Calculated properties

When β-Na2ThF6 is calculated with HSE06, the calculated minimum direct band gap is 9.104 eV.
We ran r2SCAN on YRh$_2$Ga$_2$ [No. 129] and found that its calculated VBM–CBM gap is 0.00 eV.
We ran vdW-DF2 on the (001) surface of Mg2PdSn2 [I41/amd] (14.7 Å film) and found that its WF is 3.74 eV.
When the (100) surface of CsAuH3 [I4/mmm] (12.5 Å film) is calculated with r2SCAN, the surface energy is 0.17 J/m².
We ran LDA on Sn substituting for Sb (site 2 of 2) in RbKSb2S4 [C2] (1 in 8) and found that its net spin magnetization integrated over the cell is 1 Bohr magnetons and its highest spin moment of any atom is 0.316 Bohr magnetons.
When the (001) surface of Au4Ag3Sn2 [C2/m] (17.1 Å film) is calculated with PBEsol, the WF is 4.40 eV.
When β-cristobalite silica [No. 122] is calculated with vdW-DF3-opt2, the C$_{44}$ is 24.78 GPa, the Poisson's ratio (Voigt–Reuss–Hill average) is 0.095, the longitudinal acoustic velocity (polycrystalline average) is 5.348 km s⁻¹, the S-wave velocity of the polycrystalline material is 3.579 km s⁻¹ and the Debye characteristic temperature from elastic data is 476.9 K. When SiO2 (amorphous) is measured, the Debye temperature is 495 K (from elastic constants, from low-temperature elastic constants). When SiO2 (amorphous, fused silica) is measured, the Poisson's ratio is 0.165 (298 K) and the transverse speed of sound is 3.8 km/s. When SiO2 (quartz, P3121) is measured, the longitudinal speed of sound is 5.73 km/s (single crystal, 293 K).
When HfZr$_2$PtAu$_2$Al$_3$ [No. 38] is calculated with r2SCAN, the mean atomic volume is 18.1 Å3/atom.
When Sr$_4$Ir$_4$Ga$_2$SiGe [No. 107] is calculated with BEEF-vdW, the enthalpy of formation is -0.59 eV per atom.
When phosphorus replacing nitrogen (site 3 of 3) in Ti$_5$NbC$_3$N$_3$ [No. 156] (on 1 of 12 sublattice sites) is calculated with HISS, the electronic density of states near the Fermi level (within about 0.4 eV) is 0.263 states/eV per atom.
When a neutral chlorine vacancy defect in TcF$_2$Cl$_2$ [No. 65] (30 atoms/cell) is calculated with r2SCAN+SOC, the electronic density of states near the Fermi level (within about 0.4 eV) is 0.745 states/eV per atom.
When LaPt$_2$ZnSi(100) [No. 129] (8.4 Å slab) is calculated with HSE06, the calculated VBM–CBM gap is 0.00 eV.
When K$_2$SrZn$_2$S$_4$(010) [No. 12] (6.0 Å slab) is calculated with PBEsol, the surface energy is 0.57 J/m².
We ran HSE06 on fluorine replacing nitrogen in HfZr$_2$N [No. 166] (on 1 of 7 sublattice sites) and found that its electronic density of states near the Fermi level (within about 0.4 eV) is 0.677 states/eV per atom.
When neutral terbium on the ruthenium site in TbRuGa$_3$ [No. 221] (30-atom simulation cell, with respect to the elemental phases) is calculated with r2SCAN (remark: doubtful: it includes the strain energy of another functional's geometry), the formation energy is 3.32 eV.
When a neutral arsenic vacancy defect in Sc$_8$SiAs$_3$Te$_4$ [No. 166] (32 atoms/cell) is calculated with HSEsol, the electronic density of states near the Fermi level (within about 0.4 eV) is 0.364 states/eV per atom.